Calculated properties

Compound & Symmetry & Case & Theory & Remark & Result \\
\hline
cubic Y2O3 & Ia-3 & interstitial F, in the lowest form on its migration path & DFT (r2SCAN) & a rival form or path lies close; not checked against measurements & lowest principal value of the elastic dipole tensor for q = -1, EF = E_VBM (positive = expansive) 4.0 eV; intermediate principal double-force moment of the defect (elastic dipole, positive = expansive), charge -1, Fermi level at the top of the valence band 6.1 eV; highest elastic dipole principal value for the defect with charge -1, Fermi level at the top of the valence band (expansion positive) 6.1 eV \\
hexagonal La₂O₃ & - & O vacancy defect, most stable configuration of each charge state & DD-r²SCAN & not checked against measurements & lowest principal value of the force dipole tensor at defect charge q = 0 (positive when it dilates the crystal) 5.1 eV; median of the three elastic dipole tensor eigenvalues for the defect with charge 0 (positive when the crystal tends to expand) 5.9 eV; elastic dipole tensor, max. principal value (q = 0, > 0 for expansion) 5.9 eV \\
wurtzite AlN & P63mc & C on N's site next to Li on Al's site, in its lowest form at each charge & DD-r²SCAN & the pair may not be bound; not checked against measurements & lowest principal value of the elastic dipole tensor for q = -3, EF = E_VBM (positive = expansive) -11.0 eV; intermediate principal double-force moment of the defect (elastic dipole, positive = expansive), charge -3, Fermi level at the top of the valence band 28.5 eV; highest elastic dipole principal value for the defect with charge -3, Fermi level at the top of the valence band (expansion positive) 28.5 eV \\
indium gallium zinc oxide (InGaZnO₄) & P2/m, No. 10 & Zn-on-Ga antisite, cation-ordered structure, lowest-energy configuration for each charge state & hybrid DFT (HSE06) & not checked against measurements & lowest principal value of the elastic dipole tensor for q = -1, EF = E_VBM (positive = expansive) 0.0 eV; intermediate principal double-force moment of the defect (elastic dipole, positive = expansive), charge -1, Fermi level at the top of the valence band 3.1 eV; highest elastic dipole principal value for the defect with charge -1, Fermi level at the top of the valence band (expansion positive) 5.7 eV \\